DFT results

## monoclinic ZrO₂, Sc_Zr-Ta_Zr associate, charge +1, spin 1/2, about C1 symmetry, nucleus: Zr with 7 O at 2.06 to 2.23 Å, 2.2 Å from the atom with the most spin
PBEsol on HSE06 geometries results
remark: the isotropic part lacks core polarization
anisotropic component (A∥ − A_iso)/2 of the ⁹¹Zr hyperfine tensor: 0.30 MHz

## ordered Hf₀.₅Zr₀.₅O₂ [Pc, no. 7], W_Hf-Y_Hf associate, polar orthorhombic phase, Hf and Zr in alternate (001) planes, charge -1, spin 1, about C1 symmetry, nucleus: Zr with 7 O at 2.04 to 2.31 Å, 3.43 Å from the atom with the most spin
DD-PBE0 on HSE06 geometries results
remark: hardly checked against measurements for such a metal; the isotropic part lacks core polarization
anisotropic component (A∥ − A_iso)/2 of the ⁹¹Zr hyperfine tensor: -0.46 MHz